DFT results

HSE06 hybrid DFT run on BN (#216), N-site Br finished: nearest-neighbour Br–B distance, charge state +2 = 1.90 Å, Br displacement from the ideal lattice site, charge state +2 = 0.01 Å, nearest-neighbour Br–B distance, charge state +1 = 1.89 Å, Br displacement from the ideal lattice site, charge state +1 = 0.05 Å, nearest-neighbour Br–B distance, charge state 0 = 1.88 Å, Br displacement from the ideal lattice site, charge state 0 = 0.07 Å